Simulation summary

[r²SCAN] SnPdYb (Pnma, No. 62): absorption of a small sphere in water (400 to 700 nm) = 22 μm²/μm³, absorption of a small sphere in water (700 to 1350 nm) = 7.1 μm²/μm³
[r²SCAN] Pd4Zn3Si (I4/mmm): absorption of a small sphere in water (400 to 700 nm) = 32 μm²/μm³, absorption of a small sphere in water (700 to 1350 nm) = 2.9 μm²/μm³
[r²SCAN] Y2B5 (C2/c, No. 15): absorption of a small sphere in water (400 to 700 nm) = 18 μm²/μm³, absorption of a small sphere in water (700 to 1350 nm) = 7.1 μm²/μm³
[r²SCAN] MgNi2Ga (P4/mmm): absorption of a small sphere in water (400 to 700 nm) = 22 μm²/μm³, absorption of a small sphere in water (700 to 1350 nm) = 8.1 μm²/μm³
[r²SCAN] HfZrN2 (R-3m): absorption of a small sphere in water (400 to 700 nm) = 67 μm²/μm³, absorption of a small sphere in water (700 to 1350 nm) = 0.82 μm²/μm³
[r²SCAN] InPdRhBa6 (P312, No. 149): absorption of a small sphere in water (400 to 700 nm) = 32 μm²/μm³, absorption of a small sphere in water (700 to 1350 nm) = 9.6 μm²/μm³
[r²SCAN] Cu6Zn8Al (R-3): absorption of a small sphere in water (400 to 700 nm) = 21 μm²/μm³, absorption of a small sphere in water (700 to 1350 nm) = 3.7 μm²/μm³
[r²SCAN] In5PtSr (P4/mmm, No. 123): absorption of a small sphere in water (400 to 700 nm) = 15 μm²/μm³, absorption of a small sphere in water (700 to 1350 nm) = 3.5 μm²/μm³
[r²SCAN] Mo2WNb2 (Cmcm, No. 63): absorption of a small sphere in water (400 to 700 nm) = 11 μm²/μm³, absorption of a small sphere in water (700 to 1350 nm) = 3.8 μm²/μm³
[r²SCAN] Ga3ZnCa3Ge2 (P-62m, No. 189): absorption of a small sphere in water (400 to 700 nm) = 13 μm²/μm³, absorption of a small sphere in water (700 to 1350 nm) = 3.4 μm²/μm³
[r²SCAN] Zn2AgPd2 (P4/mbm, No. 127): absorption of a small sphere in water (400 to 700 nm) = 21 μm²/μm³, absorption of a small sphere in water (700 to 1350 nm) = 5.4 μm²/μm³
[r²SCAN] GaMn4Ti5 (P4/mmm, No. 123): absorption of a small sphere in water (400 to 700 nm) = 9.4 μm²/μm³, absorption of a small sphere in water (700 to 1350 nm) = 4.5 μm²/μm³